First-principles data

SnGeSi (space group Imm2, No. 44) by SCAN => near-Fermi-level density of states (DOS, window half-width ≈ 0.2 eV) 0.053 states/eV per atom
CoInO3 (space group Pm-3m, No. 221) by r2SCAN meta-GGA => near-Fermi-level density of states (DOS, window half-width ≈ 0.2 eV) 0.274 states/eV per atom, largest local magnetic moment (spin contribution) 0.001 μ_B
NbZr2N3 (space group P-6, No. 174) by GGA-PBEsol => near-Fermi-level density of states (DOS, window half-width ≈ 0.2 eV) 0.625 states/eV per atom
Ti3PtSi4 (space group Pm), -1.6% biaxial strain in the (001) plane by GGA-PBEsol => near-Fermi-level density of states (DOS, window half-width ≈ 0.2 eV) 0.611 states/eV per atom, E(ε) − E(0) 4.794 meV per atom, mean biaxial stress (tension positive) -3.199 GPa
Mo2Co (space group Fm-3m), at 3 GPa by GGA-PBE => near-Fermi-level density of states (DOS, window half-width ≈ 0.2 eV) 1.247 states/eV per atom
Ru2SrAs2 (space group I4/mmm, No. 139), uniaxial ε_[100] = -3%, ε_⊥ = 0 by DFT-LDA => near-Fermi-level density of states (DOS, window half-width ≈ 0.2 eV) 0.349 states/eV per atom, E(ε) − E(0) 11.72 meV per atom, uniaxial stress (tension positive) -6.481 GPa
TaHf2Se6 (space group P-3m1, No. 164), lattice parameters set to Hf2VSe6 values by rev-vdW-DF2 => near-Fermi-level density of states (DOS, window half-width ≈ 0.2 eV) 0.305 states/eV per atom
Al2O2Se (space group I4/mmm) by RPBE => near-Fermi-level density of states (DOS, window half-width ≈ 0.2 eV) 0.146 states/eV per atom